Simulation summary

DFT-r2SCAN predicts that the (331) surface of AlRhGe in F$\bar{4}$3m has a surface energy of 1.27 J/m².

DFT-r2SCAN predicts that the (100) surface of Sc$_{15}$GdBa$_{16}$O$_{40}$ in Pm has a surface energy of 0.93 J/m².